With EAM (force field), we obtain for Fe2Pd3Au [P4/mmm, No. 123] an incompressibility of 170 GPa.
With r²SCAN, we obtain for TaRuNiCu [Pmmm, No. 47] a cell parameter a of 3.501 Å, a b lattice parameter of 3.789 Å, a unit-cell edge length c of 3.974 Å, a density ρ of 12.73 g/cc, an average nearest-neighbor distance ⟨d_NN⟩ of 2.579 Å and a minimum distance from Cu to its nearest neighbors of 2.579 Å.